Computed values

DFT-r2SCAN run on AlB (Im-3, no. 204) finished: net spin moment = 0.00 Bohr magnetons per atom
DFT (LDA) run on VPtSi (Pnma, no. 62) finished: B0 = 224 GPa
DFT-HSE06 run on Ba2LaTaO6 (Fm-3m, no. 225) finished: computed band gap Eg = 4.97 eV
BEEF-vdW run on TaMnSi2 (Pbam, no. 55), compare: mixture finished: energy of formation ΔEf at the BEEF-vdW level = -0.491 eV atom⁻¹, formation energy uncertainty from the BEEF-vdW ensemble = 0.216 eV atom⁻¹, spread in the energy relative to the mixture of competing phases = 42 meV/atom, ensemble probability of stability against decomposition into its competing phases = 69 %
DFT-PBEsol run on ScCo5Si2 (P4/mmm, no. 123) finished: computed band gap Eg = 0.00 eV
DFT-r2SCAN run on CoAg6Sn (Pmmn, no. 59) finished: mass per unit volume = 9.97 g cm⁻³, formation energy with respect to competing phases = 45 meV/atom, cohesion energy = 3.11 eV atom⁻¹, density of states at the Fermi energy = 0.34 per eV per atom
r2SCAN+U run on Na5Co4O9 (C2/m) finished: E_form = -1.48 eV atom⁻¹
DFT-r2SCAN run on SrRu2SiBi2 (P4mm, no. 99) finished: mass per unit volume = 8.12 g cm⁻³, formation energy with respect to competing phases = 312 meV/atom, cohesion energy = 4.20 eV atom⁻¹, density of states at the Fermi energy = 0.53 per eV per atom